Simulation summary

Q: What does rev-vdW-DF2 give for a bilayer of MoSSe (Se-Mo-S from the bottom) on MoSSe (S-Mo-Se from the bottom) midway between AbA BcB and AbA CaC stacking (sites labeled bottom to top, uppercase for anions, carriers induced equally by top and bottom gates, Fermi-Dirac occupations at 300 K, frozen geometry) (remark: not checked against measurements)?
A: The electronic free energy relative to AbA BcB stacking with 3×10¹³ holes per cm² is 15.66 meV per unit cell, the electronic free energy relative to AbA BcB stacking with 1×10¹³ holes per cm² is 15.39 meV per unit cell, the electronic free energy relative to AbA BcB stacking with 0.3×10¹³ holes per cm² is 15.23 meV per unit cell, the electronic free energy relative to AbA BcB stacking with no carriers is 15.16 meV per unit cell, the electronic free energy relative to AbA BcB stacking with 0.3×10¹³ electrons per cm² is 15.16 meV per unit cell and the electronic free energy relative to AbA BcB stacking with 1×10¹³ electrons per cm² is 15.15 meV per unit cell.

Task: estimate the HISS result for a single water molecule incorporated molecularly or as two hydroxyl groups in amorphous indium gallium zinc oxide (In:Ga:Zn = 1:4:1) (at a site beside a void where it rests at charge 0 as two hydroxyls, with O bonded to Ga at 1.97 Å, In at 2.19 Å, and O bonded to Ga at 1.97 Å, Ga at 2.04 Å, Zn at 2.44 Å, Fermi level at the conduction band minimum, against water vapour) (remark: a learned potential made the glass; not checked against measurements, and a related check on crystals missed; without dispersion; one site in one model; includes a lasting rearrangement of the glass).
Answer: formation energy (charge 0) -0.57 eV

Q: What does DFT-LDA give for ZnO:Mg (16.7 cat%), layered hexagonal structure with the layers fixed flat (film constrained in plane to the (0001) net of the wurtzite phase, equibiaxial strain +1%, alloy modeled by one Zn₄₀Mg₈O₄₈ SQS) (remark: not checked against measurements)?
A: The energy relative to the wurtzite film is 185.6 meV per formula unit.

Task: estimate the r2SCAN on r2SCAN+rVV10 geometries result for a W atom (bonded to 6 F, and to Rh of the surface) of intact adsorbed WF6 on adsorbate-free Rh (111) facet (1.01 nm⁻² coverage).
Answer: Bader charge of W (ground state) 2.91 e, Bader charge of W (with the core hole, counting its charge) 2.55 e and adsorbate's gain of Bader electrons with the core hole (which overstates the charge transfer) 1.12

Q: What does RPBE//r2SCAN+rVV10 give for the reaction AsH2C(CH3)3(g) → AsHC(CH3)3* + H* (dissociative adsorption) at two neighbouring rebonded atoms at a step's foot (bare Si and bare Si) on otherwise H-covered Si(001)-(2×1) with SB steps (rebonded) (periodic surface cell, 4.73 nm²) (remark: r2SCAN+rVV10 missed its lab check on barriers; a lower path may exist)?
A: The activation barrier (from the adsorbed state) is 0.09 eV, the transition-state energy (relative to the separated reactants) is -0.36 eV and the reverse barrier is 1.61 eV.

Q: What does PBEsol ΔSCF on r2SCAN+rVV10 geometries give for an Al atom (bonded to C and 2 Cl) of gaseous dichloro(methyl)aluminium (AlMeCl2) (isolated molecular species) (remark: its lab check passed, but lacked some of these elements)?
A: The core-level Al 2p3/2 binding-energy shift (relative to Al bonded to 3 Cl in gaseous AlCl3) is -1.02 eV.

Q: What does r2SCAN+rVV10 give for ZB GaN containing 6.25% zinc and 2.08% molybdenum (cation basis) (zero external stress, random alloy modelled by one Ga₄₄Zn₃MoN₄₈ SQS) (remark: not checked against measurements)?
A: The lattice constant a is 4.501 Å.

Task: estimate the r2SCAN+rVV10 result for a (0001) slab in vacuum with 10 cation layers cleaved from bulk wurtzite GaN (space group P6_3mc) (zero adsorbate coverage) (remark: not checked against measurements; the relaxation didn't fully converge; unsure, as the film's gap is nearly or fully closed in r2SCAN+rVV10).
Answer: vacuum level at the polarization's positive face minus that at its negative face -2.11 eV